First-principles data

Q: What does MN12-SX give for Rb2Li4UO6 (space group P-3m1)?
A: The computed Eg^dir is 4.552 eV.

Q: What does DFT-PBEsol give for LaAlP2O6 (space group R-3m) (at 15 GPa)?
A: The atomic volume is 10.4 Å3/atom.

Q: What does r2SCAN+SOC give for TiRh4Zn2Ge (space group P4/mmm) ((001) biaxial strain, ε∥ = +2%, ε⊥ = 0)?
A: The computed band gap is 0.00 eV.

Task: estimate the DFT-PBEsol result for SnGe2Si5 (space group Pmm2) (remark: doubtful: the gap is so narrow that the bands may be inverted).
Answer: hole effective mass mh* harmonically averaged over directions 0.155 m0

Q: What does DFT-PBEsol give for Mn6Te5S (space group R32) (remark: not the ground state)?
A: The crystal density is 7.071 g/cm³, the average nearest-neighbor distance ⟨dNN⟩ is 2.573 Å, the cell length a is 6.926 Å, the unit cell dimension c is 16.95 Å and the average distance from the Mn site to its 8 nearest neighbors is 2.745 Å.

Q: What does DFT-HSE06 give for NbFe3Te4 (space group P-43m)?
A: The highest spin moment of any atom is 3.109 μ_B.

Task: estimate the MS0 result for GeSn6C (space group R3m) (pressure: 4 GPa).
Answer: electronic DOS in a window of about ±0.2 eV centered on the Fermi energy 0.298 states/eV per atom

Q: What does DFT-PBEsol give for Nd2Ru2Al2C (space group C2/m)?
A: The average distance from the Nd site to its 2 nearest neighbors is 2.709 Å.

Task: estimate the DFT-r2SCAN result for RbK2P (space group Pm-3m).
Answer: electronic DOS in a window of about ±0.4 eV centered on the Fermi energy 0.447 states/eV per atom and E − E(Fm-3m ordering) 230.4 meV per atom

Q: What does DFT-r2SCAN give for W (space group Im-3m)?
A: The electronic DOS in a window of about ±0.4 eV centered on the Fermi energy is 0.441 states/eV per atom and the highest phonon frequency at q = 0 for the cell used in the calculation is 177.1 cm⁻¹.

Q: What does DFT-HSE06 give for ErTi3N4 (space group P6_3/mmc)?
A: The net magnetization is 0.31 Bohr magnetons per atom.

Task: estimate the DFT-r2SCAN result for YBr3 (space group P63/m) (on the lattice of CeBr3).
Answer: conduction-band effective mass 1.50 m0